Computed values

We ran DFT-r2SCAN on Pt6Zn2N (P4/mmm) and found that its V/N is 15 Å³/atom.